Within HSE06, trigonal Nb2C (diniobium carbide) (space group P-3m1, #164) (+2.4% shear deformation between [1-100] and [11-20]) is found to have a D(E) averaged from about 0.2 eV below to about 0.2 eV above EF of 0.230 states/eV per atom, an average vF of 3.773 10⁵ m/s, a strain energy Es of 3.191 meV atom⁻¹ and a σ_shear of 3.286 GPa.

Al5As3Se3 (space group Pmm2) (at 0.5 GPa) was studied in r2SCAN (remark: doubtful), where its me* equals 0.34 m₀.

Within EAM (force field), tetragonal Ni7Al (space group I4/mmm, #139) is found to have an average volume per atom of 11 A^3/atom.

orthorhombic K2PdSe2 (space group Cmc2_1, #36) was studied in OFR2, where its E_f equals -0.9 eV per atom.